Simulation summary

compound, symmetry, system, method, V/N [Å³ per atom]
Fe3In2B2, Cmmm, spins alternating (100) planes, GGA-PBEsol, 11.7
MnPd₂Zn, Fm3̄m, -, TM, 14.1